DFT results

orthorhombic ScAgGa₆ (Cmmm) | r²SCAN | Drude plasma frequency: 6.19 eV | vF,rms: 8.40 ×10⁵ m/s | resistivity–mean free path product (ρλ): 11.8 ×10⁻¹⁶ Ω m² | min. plasma freq.: 5.47 eV | largest principal value of ωp: 6.71 eV | product of resistivity and electron mean free path along the most favourable axis: 10.5 ×10⁻¹⁶ Ω m²
tetragonal CuAgZn₂ (P4/mmm) | r²SCAN | Drude plasma frequency: 9.38 eV | vF,rms: 13.9 ×10⁵ m/s | resistivity–mean free path product (ρλ): 7.93 ×10⁻¹⁶ Ω m² | min. plasma freq.: 9.26 eV | largest principal value of ωp: 9.44 eV | product of resistivity and electron mean free path along the most favourable axis: 7.73 ×10⁻¹⁶ Ω m²
tetragonal La₂Ir₃PdGa₄ (P4̄m2) | r²SCAN | Drude plasma frequency: 3.80 eV | vF,rms: 4.32 ×10⁵ m/s | resistivity–mean free path product (ρλ): 15.5 ×10⁻¹⁶ Ω m² | min. plasma freq.: 2.67 eV | largest principal value of ωp: 4.25 eV | product of resistivity and electron mean free path along the most favourable axis: 12.4 ×10⁻¹⁶ Ω m²
hexagonal Hf₄ZnC₂Sb (P6̄m2) | r²SCAN | Drude plasma frequency: 4.07 eV | vF,rms: 4.72 ×10⁵ m/s | resistivity–mean free path product (ρλ): 16.0 ×10⁻¹⁶ Ω m² | min. plasma freq.: 2.13 eV | largest principal value of ωp: 4.75 eV | product of resistivity and electron mean free path along the most favourable axis: 12.4 ×10⁻¹⁶ Ω m²
cubic CoMn₂S₄ (Fd3̄m) | r²SCAN | Drude plasma frequency: 2.14 eV | vF,rms: 3.12 ×10⁵ m/s | resistivity–mean free path product (ρλ): 35.9 ×10⁻¹⁶ Ω m² | transport spin polarisation: 100 %
CuSc6I10 (P-1) | r²SCAN+rVV10 | Drude plasma frequency: 1.19 eV | vF,rms: 1.83 ×10⁵ m/s | resistivity–mean free path product (ρλ): 66.5 ×10⁻¹⁶ Ω m² | min. plasma freq.: 0.89 eV | largest principal value of ωp: 1.39 eV | product of resistivity and electron mean free path along the most favourable axis: 49.1 ×10⁻¹⁶ Ω m²
rhombohedral Sc₂HfZr₄ (R3m) | r²SCAN | Drude plasma frequency: 2.94 eV | vF,rms: 2.87 ×10⁵ m/s | resistivity–mean free path product (ρλ): 18.0 ×10⁻¹⁶ Ω m² | min. plasma freq.: 2.15 eV | largest principal value of ωp: 3.26 eV | product of resistivity and electron mean free path along the most favourable axis: 15.1 ×10⁻¹⁶ Ω m²
triclinic KAg₂IrBr₈ (P1̄) | r²SCAN+rVV10 | Drude plasma frequency: 1.10 eV | vF,rms: 1.84 ×10⁵ m/s | resistivity–mean free path product (ρλ): 78.4 ×10⁻¹⁶ Ω m² | min. plasma freq.: 0.56 eV | largest principal value of ωp: 1.50 eV | product of resistivity and electron mean free path along the most favourable axis: 44.9 ×10⁻¹⁶ Ω m²
monoclinic Hf₃IrSi₃ (C2/m) | r²SCAN | Drude plasma frequency: 2.66 eV | vF,rms: 3.24 ×10⁵ m/s | resistivity–mean free path product (ρλ): 25.5 ×10⁻¹⁶ Ω m² | min. plasma freq.: 2.41 eV | largest principal value of ωp: 2.96 eV | product of resistivity and electron mean free path along the most favourable axis: 22.7 ×10⁻¹⁶ Ω m²
tetragonal MoCo₃Ga₂ (P4/mmm) | r²SCAN | Drude plasma frequency: 4.11 eV | vF,rms: 4.36 ×10⁵ m/s | resistivity–mean free path product (ρλ): 14.2 ×10⁻¹⁶ Ω m² | min. plasma freq.: 2.89 eV | largest principal value of ωp: 4.60 eV | product of resistivity and electron mean free path along the most favourable axis: 11.7 ×10⁻¹⁶ Ω m²
orthorhombic BaInGe₂ (Pnma) | r²SCAN | Drude plasma frequency: 2.30 eV | vF,rms: 3.58 ×10⁵ m/s | resistivity–mean free path product (ρλ): 36.2 ×10⁻¹⁶ Ω m² | min. plasma freq.: 1.07 eV | largest principal value of ωp: 3.58 eV | product of resistivity and electron mean free path along the most favourable axis: 16.0 ×10⁻¹⁶ Ω m²
orthorhombic CoNi₅Pt₆ (Cmmm) | r²SCAN | Drude plasma frequency: 6.48 eV | vF,rms: 4.97 ×10⁵ m/s | resistivity–mean free path product (ρλ): 7.12 ×10⁻¹⁶ Ω m² | min. plasma freq.: 6.34 eV | largest principal value of ωp: 6.58 eV | product of resistivity and electron mean free path along the most favourable axis: 7.03 ×10⁻¹⁶ Ω m²